formula & system & method & remark & result \\
\hline
a rearranged form of fluorinated α-Al2O3(1-102), with terminal F and bridging F, after replacing 2.5 O per nm² by 2 F each & 1.22 nm² cell & r2SCAN+rVV10 & a rebuilt layer, which a real surface needn't reach & Bader charge state (average net charge) of newly added F attached to 2 Al -0.89 e; d(F-Al), mean for added F bonded to 2 Al 1.818 Å \\
clean Al(111) & band of the skeletal bend at C bonded to Mo and O (mixed with the skeletal bend at Mo bonded to three Al and five C; the highest in wavenumber of 4 such; 3 modes per cell) at the reacting site after the step Mo(CO)6 → Mo(CO)5* + CO*, computational cell 1.1 nm² in area & rev-vdW-DF2 & not checked against measurements; the product may have lower forms & IR band intensity per simulation cell (electric field along the surface normal) 70 km/mol \\
gaseous Mo(CH3O)I3 & - & PW6B95-D3(BJ)//ωB97X-D3(BJ) & the singlet is spin-contaminated, so the true gap may be twice this & singlet energy relative to the triplet 29.5 kJ/mol \\
La-doped Σ3 (111)[1-10] symmetric tilt grain boundary in bcc Mo & 1 solute atom per 0.69 nm² & DFT-r2SCAN & not checked against measurements & FS segregation energy with the solute staying at the site exposed by cleavage, substitutional site in bulk Mo as zero (negative = bound) -3.26 eV \\
regular Si–N bond near the nitrided SiO$_2$/Si(001) interface & 1.5 Å into the amorphous SiO2 from interface 1, total charge 0, reaction: Si-N + NH3 → Si-NH2 + H-N & r2SCAN+rVV10 + transition-state theory with a kT/h prefactor & one path at one site in one model; the bonds that change differ from those named; not checked against measurements & decadic logarithm of the forward rate constant in 1/s, corrected for zero-point energy, at 125 °C 3.8; decadic logarithm of the forward rate constant in 1/s, corrected for zero-point energy, at 400 °C 7.7; common logarithm of the zero-point-corrected back-reaction rate in s⁻¹ at 125 °C 9.1; common logarithm of the zero-point-corrected back-reaction rate in s⁻¹ at 400 °C 10.9 \\
a free-standing (110) film of 8 cation layers cut from monoclinic (P21/c) Hf0.5Zr0.5O2 & Hf and Zr in alternate planes, with 1 × (O replaced by 2 Cl) on each face per 38 Å² cell & r2SCAN+rVV10 & not checked against measurements & mean bond length of Cl bound to 1 cation (at the face with the lower vacuum level) 2.36 Å; mean Bader charge of Cl bound to 1 cation (at the face with the lower vacuum level) -0.65 e; mean M–(μ_2-Cl) bond distance on the face with the lower vacuum energy level 2.62 Å; average Bader charge of 2-fold cation-coordinated chlorine at the lower-vacuum-level surface -0.69 e; mean M–(μ_3-O) bond distance on the face with the lower vacuum energy level 2.09 Å; average Bader charge of 3-fold cation-coordinated oxygen at the lower-vacuum-level surface -1.29 e \\
homogeneous gas reaction Ti(CH$_3$)Cl$_3$ + SiCl$_2$ → Ti(SiCl$_3$)(CH$_3$)Cl$_2$ (bond insertion) & - & ωB97M-V on a saddle from the learned potential OrbMol-v2 & not checked against measurements; DFT didn't confirm this saddle & saddle-point electronic energy on the singlet PES relative to the reactant asymptote -14.4 kJ/mol \\
fluorinated monoclinic HfO2(-111), with 18.3 F per nm² & one impact of a neutral 25 eV Ar atom, incident at 75° from the normal, on a line that passes 0.66 Å from F 1.8 Å above the top and 1.29 Å from F 1.0 Å above the top, slab at 0 K & r2SCAN molecular dynamics & not checked against measurements; one trajectory, not a mean & reflected Ar kinetic energy 15.25 eV; energy ratio E$_1$/E$_0$ of the scattered Ar projectile 61.0 %; outgoing angle of the reflected argon atom with respect to the surface normal 70 degrees; Ar scattering angle on reflection (0 = undeflected) 35 degrees \\
zincblende Al$_{0.75}$Sc$_{0.25}$N with 8.33% of the cations replaced by Ti and 8.33% of the anions by C & relaxed lattice parameters and positions (zero stress), one Al$_{32}$Sc$_{12}$Ti$_4$C$_4$N$_{44}$ SQS, no configurational averaging & r2SCAN+rVV10 & not checked against measurements & energy relative to the wurtzite-type (B4) structure 119.6 meV per formula unit \\
F out-diffusion at Si-terminated NiSi$_2$(111) & 9.8 fluorine adatoms per square nanometer (5 per cell), all left on the surface but the most weakly bound, which reaches its best buried site no deeper than 2.58 Å from its best site 2.58 to 5.16 Å down & rev-vdW-DF2 & not checked against measurements; a whole plane shifted sideways, so it may depend on the slab's size; not the effective barrier, as the route passes a lower minimum that would trap the atom & E$_{TS}$ − E$_{IS}$ without zero-point energy 0.63 eV \\
product complex of the gas-phase protolysis RuOF4 + HN(CH3)2 → RuO(N(CH3)2)F3 + HF & spin singlet & ωB97X-D3(BJ) & - & entropy relative to the separated reactants at 298 K and 1 bar -136.6 J/(mol K); r(O–N) for the extra bond linking the two reactants 2.79 Å; O–N Mayer BO (additional inter-reactant bond) 0.18; net charge of the first reactant fragment from Hirshfeld population analysis -0.29 e \\
reaction Ta((CH3)3CN)(N(CH3)2)3* → Ta(CH3C(CH2)(CH3)N)(N(CH3)2)3* + H* on N-terminated ε-TaN(10-11) & - & harmonic transition-state theory on r2SCAN+rVV10//rev-vdW-DF2 & the same calculation in rev-vdW-DF2 missed its lab check on barriers & log10 of the forward rate coefficient in s⁻¹ at 200 °C 10.7; log10 of the forward rate coefficient in s⁻¹ at 300 °C 11.0; log10 of the forward rate coefficient in s⁻¹ at 400 °C 11.2; log10 of the reverse reaction rate per site in s⁻¹ at unit coverages and 300 °C 2.9; log10 of the reactive uptake coefficient per gas-surface collision at T = 300 °C 0.0 \\
reaction of In(CH$_3$)$_2$F with HF to form In(CH$_3$)F$_2$ and CH$_4$ in the gas phase & - & transition-state theory with Eckart tunneling on CCSD(T)//ωB97X-D3(BJ) & the same calculation in ωB97M-V missed its lab check on rates; its basis overbinds saddles with such heavy atoms, so the barrier is probably too low & log10 k at 100 °C (high-pressure limit, k in cm³ molecule⁻¹ s⁻¹) -17.9; log10 k at 200 °C (high-pressure limit, k in cm³ molecule⁻¹ s⁻¹) -16.9; log10 k at 300 °C (high-pressure limit, k in cm³ molecule⁻¹ s⁻¹) -16.1; log10 k at 400 °C (high-pressure limit, k in cm³ molecule⁻¹ s⁻¹) -15.6 \\
amorphous InGaZnO_x (In/Ga/Zn molar ratio 1/4/1) & O atom (bonded to 1 In and 2 Ga; 3.31 Å from the defect) at an O vacancy holding one H (charge +1; as H on metal; the missing O was bonded to 3 Ga; nearest metals Ga at 1.8 Å, Ga at 2.0 Å, Ga at 2.5 Å, Ga at 3.4 Å and In at 3.6 Å) & HSE06 on r2SCAN geometries & such values missed their lab check; a learned potential made the glass & C_Q(¹⁷O) 5.85 MHz \\
Be-doped polar orthorhombic Hf$_{0.5}$Zr$_{0.5}$O$_2$ (Pca2₁) with Be on 3.12% of cation sites and charge-compensating vacancies on 1.56% of O sites & ε$_{xx}$ = ε$_{yy}$ = 0% referred to the polar phase's (111) plane, this phase's own lowest-energy orientation, one SQS realization, Zr$_{16}$Hf$_{15}$BeO$_{63}$ & HSE06 on r2SCAN+rVV10 geometries & not checked against measurements & ΔE$_{HOMO}$ relative to the polar Pca2_1 film, aligned at the anions 0.00 eV; CBM position referenced to the CBM of the polar Pca21 film, using anion alignment 0.00 eV \\
RhCl(CO)$_2$* → RhCl(CO)* + CO* on Rh(211) precovered with 10.3 B atoms/nm² & slab area 1.07 × 10⁻¹⁴ cm² per cell & harmonic transition-state theory on RPBE//rev-vdW-DF2 & it may split as it lands; may be too fast, as any rise to the separated fragments isn't counted & log10 of the forward rate coefficient in s⁻¹ at 200 °C 10.7; log10 of the forward rate coefficient in s⁻¹ at 300 °C 11.1; log10 of the forward rate coefficient in s⁻¹ at 400 °C 11.4 \\